Compound; Space group; System; Method; Result
YIrSn2; Cmcm; -; rev-vdW-DF2; formation enthalpy -0.65 eV atom⁻¹
AlMgLuO₄; Pnma, No. 62; -; HSE06; formation enthalpy -3.12 eV atom⁻¹
AgCuBeSiTe4; I-4; interstitial H; the study of a defect (r2SCAN, against HSE06's band edges); ΔHf of the defect at EF = E_VBM + Eg/2 in its most favorable growth limit 1.62 eV
Al₂Ru₂La₂B; I4/mmm, No. 139; -; PBEsol; "shear modulus 45 GPa; E 115 GPa"